## amorphous GaZnO_x (Ga/Zn = 1/1), O atom (bonded to 2 Ga and 1 Zn at 1.82 to 1.93 Å), defect-free, quenched sample 5
r2SCAN results
remark: such values missed their lab check; a learned potential made the glass; the sign means little, as η is near 1
¹⁷O quadrupolar coupling constant C_Q: 4.75 MHz
asymmetry parameter η of the electric field gradient tensor: 0.95

## amorphous InZnO_x (In/Zn = 1/3), O atom (bonded to 1 In and 3 Zn at 1.94 to 2.11 Å), defect-free, quenched sample 6
HSE06 on r2SCAN geometries results
remark: such values missed their lab check; a learned potential made the glass
¹⁷O quadrupolar coupling constant C_Q: 2.12 MHz